First-principles data

compound; space group; case; method; remark; net magnetization [μB/atom]; experimental value
MnSe; Pmc2_1; -; revPBE; -; 0.00; -
BiFeO3; R3c; +1% biaxial strain in the (0001) plane, other dimensions held; WC; not the ground state; 0.65; BiFeO3 (perovskite): saturation moment per atom 0.01 μB (in a saturating field, 5 K, weak ferromagnetism of canted antiferromagnet, epitaxial film, SQUID magnetometry)
CdNi4O8Zn; F-43m; on the lattice of ZnCdRh4O8; DFT-PBEsol; -; 0.28; -
Ge6Mn3Ta3Y; P6mm; -; DFT-PBEsol; -; 0.46; -
Co3CuNi2; P-3m1; -; DFT-PBE; -; 1.03; -
H2MnO2; C2/m; -; LAK; -; 0.00; -
CsCl-type TmCd; Pm-3m; -; DFT-r2SCAN; -; 0.78; -
Fe2RuPd; Pmmm; on the lattice of Fe2CoPd; DFT (LDA); -; 0.92; -
CrTe2; -; ultrathin sheet, +1% uniaxial strain in its plane, at right angles to a shortest lattice vector; DFT-PBEsol; -; 0.79; -
Mn2IrPd; C2/m; -; DFT-PBEsol; -; 0.00; -
AgCuCo2F6; P21/m; -; PBE+U; -; 0.00; -
Ir2Co3; Immm; -2.25% biaxial strain in the (001) plane; DFT-PBE; -; 0.94; -
Sr2ZrRuO6; I4/m; -4.5% biaxial strain in the (001) plane; DFT (LDA); -; 0.17; -
AlBi2FeO6; R-3; -2% biaxial strain in the (0001) plane; DFT-PBE; -; 0.50; -
Ni; -; -; LAK; -; 0.78; saturation moment per atom 0.606 μB (extrapolated to 0 K)
Mn6ZnGeC2; P4/mmm; -; DFT (LDA); -; 0.70; -